Calculated properties

a 2-atom Ag cluster on TiN(111), with a full layer of NH in the places of the next N (lowest heaped or upright form) was studied in r2SCAN+rVV10 (remark: an idealized termination), where its shortest Ag-Ag internuclear distance in the cluster equals 2.54 Å, its nearest-neighbour distance to surface H equals 2.25 Å, its overall charge state of the cluster from Bader charge analysis equals -0.06 e, its sum of the Hirshfeld spin moments of the cluster atoms equals 0.0 Bohr magnetons and its adhesion energy relative to the free cluster frozen in its supported geometry (positive = bound) equals 0.99 eV.